First-principles data

Calculations on the (11-20) surface of In3AlAs2Sb2 (space group P3m1) (10.9 Å film) with r2SCAN yield an average nearest-neighbor distance of 2.628 Å, a slab thickness d between the centres of the outermost atoms of 9.835 Å and a shortest interatomic distance of 2.395 Å. With HSE06, we obtain for the (10-10) surface of Cs2Sb2Al2O7 (space group P-3m1) (9.9 Å film) an average nearest-neighbor distance of 1.976 Å, a slab thickness d between the centres of the outermost atoms of 9.644 Å and a shortest interatomic distance of 1.686 Å. Calculations on a (100)-oriented surface of Hf4Fe intermetallic (space group I4/m) (t_film = 3.8 Å) with r2SCAN yield an average nearest-neighbor distance of 2.789 Å, a slab thickness d between the centres of the outermost atoms of 2.296 Å and a shortest interatomic distance of 2.735 Å. With r2SCAN, we obtain for the (110) surface of Rh2NiAl (space group Fm-3m) (4.2 Å film) an average nearest-neighbor distance of 2.488 Å, a slab thickness d between the centres of the outermost atoms of 2.173 Å and a shortest interatomic distance of 2.478 Å. Calculations on a sheet of ordered SnS0.5Se1.5 (space group Cm) (layer number N = 1) with HSE06+D3 yield an average nearest-neighbor distance of 2.635 Å, a thickness d from the bottommost to the topmost atom of 3.163 Å, a lattice constant a of 3.772 Å and a cell parameter along the b axis of 6.522 Å. With r2SCAN, we obtain for the (11-20) surface of TiCrAlC (space group P-6m2) (5.8 Å film) an average nearest-neighbor distance of 2.113 Å, a slab thickness d between the centres of the outermost atoms of 4.597 Å and a shortest interatomic distance of 1.893 Å. With r2SCAN, we obtain for the (110) surface of AuCu4 (space group I4/mmm) (5.8 Å film) an average nearest-neighbor distance of 2.479 Å, a slab thickness d between the centres of the outermost atoms of 4.167 Å and a shortest interatomic distance of 2.423 Å. With HSE06, we obtain for the (11-20) surface of Cd4ZnSe5 (space group R3m) (8.5 Å film) an average nearest-neighbor distance of 2.550 Å, a slab thickness d between the centres of the outermost atoms of 6.944 Å and a shortest interatomic distance of 2.401 Å. Calculations on a (100)-oriented surface of Pd2AuGa2 intermetallic (space group P4/mbm) (t_film = 10.7 Å) with r2SCAN yield an average nearest-neighbor distance of 2.545 Å, a slab thickness d between the centres of the outermost atoms of 8.805 Å and a shortest interatomic distance of 2.520 Å. Calculations on a sheet of Hf2Pt3S7Se3 (space group Cm) (2 layers thick) with r²SCAN+D3(BJ) yield an average nearest-neighbor distance of 2.452 Å, a thickness d from the bottommost to the topmost atom of 9.202 Å and a mean spacing of neighbouring layers of 5.805 Å. With r2SCAN, we obtain for the (100) surface of YNi4Sb2 (space group P42/mnm) (3.7 Å film) an average nearest-neighbor distance of 2.436 Å, a slab thickness d between the centres of the outermost atoms of 3.351 Å and a shortest interatomic distance of 2.280 Å. With r2SCAN, we obtain for a (10-10)-oriented surface of CaPd4Ga2Al intermetallic (space group R-3m) (t_film = 3.7 Å) an average nearest-neighbor distance of 2.539 Å, a slab thickness d between the centres of the outermost atoms of 4.402 Å and a shortest interatomic distance of 2.351 Å. Calculations on As2In5NP2(010) (space group Cm) (t_film = 6.1 Å) with r2SCAN yield an average nearest-neighbor distance of 2.394 Å, a slab thickness d between the centres of the outermost atoms of 4.872 Å and a shortest interatomic distance of 2.081 Å. Calculations on a (100)-oriented surface of TaCo3 intermetallic (space group I4/mmm) (t_film = 7.2 Å) with r2SCAN yield an average nearest-neighbor distance of 2.491 Å, a slab thickness d between the centres of the outermost atoms of 5.481 Å and a shortest interatomic distance of 2.454 Å. With r2SCAN, we obtain for the (100) surface of Ca3Ga2Ge2 (space group Immm) (10.1 Å film) an average nearest-neighbor distance of 2.760 Å, a slab thickness d between the centres of the outermost atoms of 8.479 Å and a shortest interatomic distance of 2.398 Å. With PBEsol, we obtain for a (100) film of scandium telluride (ScTe4) (approx. thickness 13 Å, Se instead of the outermost Te) an average nearest-neighbor distance of 2.780 Å, a thickness d from the bottommost to the topmost atom of 9.756 Å and a distance from a substituted site to the nearest host atom in the film of 2.641 Å.